Calculated properties

Q: What does DFT (PBEsol) give for K4SnO4 (potassium tin oxide) (P-1) ((001) in-plane biaxial strain of -0.5%)?
A: The energy relative to the unstrained cell is 0.267 meV/atom and the mean in-plane stress, positive in tension is -0.285 GPa.

Task: estimate the DFT (PBE) result for Bi (Pmma) (started as Pmma) (remark: doubtful).
Answer: density of states within about 0.2 eV of the Fermi level 0.531 states/eV per atom

Q: What does HSE06+D3(BJ) give for perovskite TaSrNO2?
A: The calculated band gap is 2.1 eV.
As measured, TaSrNO2 (I4/mcm) has an optical gap of 2.1 eV (perovskite, powder, from absorption onset wavelength, diffuse reflectance).

Q: What does DFT (PBE) give for Fe4Co3Pt intermetallic (Cmmm) (uniaxial strain ∥ [010]: +2%)?
A: The lattice constant a is 5.776 Å, the lattice constant b is 11.84 Å, the lattice constant c is 2.848 Å, the density is 10.15 g/cm³, the mean distance to the nearest neighbour is 2.481 Å and the shortest distance from Co to its first shell of neighbours is 2.454 Å.

Q: What does vdW-DF2 give for SnZn2Se2Te (P3m1) (at 1.5 GPa)?
A: The calculated smallest direct gap is 0.410 eV.

Task: estimate the AM05 result for Si8CGe7 (C2) ((001) in-plane biaxial strain of -0.75%) (remark: doubtful: the gap is so narrow that the bands may be inverted).
Answer: hole mass (harmonic mean over directions) 0.213 m_e

Task: estimate the SCAN result for V3PdCu3Mg (P4mm) (remark: doubtful: it includes the strain energy of another functional's geometry).
Answer: energy of formation 0.0 eV/atom

Task: estimate the DFT (r2SCAN) result for MgZnHf2O6 (R3) (remark: doubtful).
Answer: hole mass (harmonic mean over directions) 2.218 m_e

Task: estimate the revPBE result for beta-AlLi (Fd-3m) (+1.5% (001) biaxial strain, out-of-plane dimension fixed) (remark: without LO-TO splitting).
Answer: top optical phonon 369 cm-1

Q: What does DFT (PBEsol) give for TiO2 (titanium oxide) (P4_2/nmc)?
A: The mean electron mass is 0.70 m_e.
In experiments on TiO2 (anatase, I41/amd), the electron mass is 1 m_e (smallest effective mass, slightly oxygen-deficient).

Q: What does DFT (PBE) give for L10 CuNi?
A: The lowest optical phonon at the zone centre (negative if imaginary) is 189.1 cm⁻¹.

Task: estimate the rigid-ion Morse (force field) result for ordered Mg0.5Zn0.5O (P-4m2) ((001) in-plane biaxial strain of +0.5%) (remark: without LO-TO splitting).
Answer: top optical phonon 602 cm-1

Q: What does DFT (r2SCAN) give for Cu2AsBr (P3m1) (uniaxial strain ∥ [11-20]: +1.5%)?
A: The density of states within about 0.2 eV of the Fermi level is 0.301 states/eV per atom and the mean Fermi velocity is 5.730 10⁵ m/s.

Task: estimate the revPBE+D3(BJ) result for rhombohedral Sb (R-3m) ((0001) in-plane biaxial strain of -1%) (remark: doubtful).
Answer: density of states within about 0.2 eV of the Fermi level 0.133 states/eV per atom

Q: What does DFT-LDA give for Y2Ni2SiTe (R3m) (-3% biaxial strain in the (0001) plane)?
A: The volume is 18 Å³/atom.

Q: What does PBE+D3(BJ) give for Pt3TaS6Se2 (P2/m) ((100) in-plane biaxial strain of +1%) (remark: doubtful: the average over energy may be far from the value at the Fermi level itself, and can even change the other way)?
A: The density of states within about 0.4 eV of the Fermi level is 0.337 states/eV per atom.

Task: estimate the DFT (PBE) result for Sc5Mn2Cd4 intermetallic (Pbam).
Answer: net moment 0.5 μB/atom

Task: estimate the PET-MAD-S 1.6 (machine-learned potential) result for CdZn2S2Se (Imm2).
Answer: energy of formation -0.9 eV/atom

Task: estimate the DFT (PBEsol) result for α-Si3N4.
Answer: elastic constant C33 440.8 GPa and elastic constant C44 122.7 GPa

Task: estimate the DFT (PBE) result for an ultrathin sheet of V2O5 (vanadium oxide) (uniaxial Δa/a0 = +1.5%, with a the shortest lattice vector).
Answer: ionization energy 8.8 eV

Task: estimate the DFT (PBEsol) result for KSbO2S (P4mm) (remark: doubtful).
Answer: density of states within about 0.2 eV of the Fermi level 0.303 states/eV per atom

Task: estimate the DFT (PBEsol) result for HfMoS4 (hafnium molybdenum sulfide) (P-4m2).
Answer: density 6.117 g/cm³, mean distance to the nearest neighbour 2.512 Å, lattice constant a 4.243 Å, lattice constant c 6.071 Å and mean distance from the Mo site to its 4 nearest neighbours 2.478 Å

Task: estimate the SevenNet-0 (machine-learned potential) result for CdGa5P4 (R3m) (remark: without LO-TO splitting).
Answer: top optical phonon 328 cm-1

Task: estimate the DFT (PBEsol) result for SC16 GaAs (Pa-3).
Answer: longitudinal speed of sound in a polycrystal 4.686 km/s, transverse speed of sound in a polycrystal 2.761 km/s and elastic Debye temperature 331.2 K
As measured, GaAs (F-43m) has a longitudinal speed of sound of 5.24 km/s and a transverse speed of sound of 3.35 km/s (single crystal, 300 K, piezoelectrically active shear mode). As measured, GaAs (cubic, F-43m) has a Debye temperature of 345 K (300 K).

Q: What does DFT (PBEsol) give for Sr2CaMoO6 (strontium calcium molybdenum oxide) (Fm-3m) (keeping the Ba2CaMoO6 lattice) (remark: without LO-TO splitting)?
A: The top optical phonon is 800 cm-1.

Q: What does SevenNet-l3i5 (machine-learned potential) give for ordered AlP0.25As0.75 (Cm)?
A: The lowest optical phonon at the zone centre (negative if imaginary) is 81.09 cm⁻¹.

Task: estimate the MACE-MPA-0 (machine-learned potential) result for TiMoN2 (titanium molybdenum nitride) (P6_3/mmc) ((0001) in-plane biaxial strain of +2%).
Answer: energy relative to the unstrained cell 16.88 meV/atom and mean in-plane stress, positive in tension 13.02 GPa

Task: estimate the GW (G0W0 from PBE) result for CaTiO3 (calcium titanium oxide) (R3m).
Answer: calculated band gap 4.1 eV
In experiments on CaTiO3 (perovskite, Pnma), the band gap is 3.5 eV (approximate).

Q: What does SevenNet-0 (machine-learned potential) give for NaLiNb2Se6 (sodium lithium niobium selenide) (R32) (remark: without LO-TO splitting)?
A: The top optical phonon is 252 cm-1.

Task: estimate the DFT (r2SCAN) result for ordered Ge0.25Si0.75 (P2/m).
Answer: volume 21 Å³/atom

Q: What does DFT (PBE) give for Ag2TaNbO6 (R3) (+2% biaxial strain in the (11-20) plane)?
A: The lattice constant c is 14.26 Å, the density is 7.610 g/cm³, the mean distance to the nearest neighbour is 2.017 Å, the shortest distance from O to its first shell of neighbours is 1.890 Å, the longest distance from O to its first shell of neighbours is 2.227 Å and the strain normal to the (11-20) plane is -1.906 %.

Task: estimate the DFT (PBEsol) result for TiMoRu3Co3 intermetallic (P4mm) (at 4 GPa).
Answer: density of states within about 0.2 eV of the Fermi level 1.116 states/eV per atom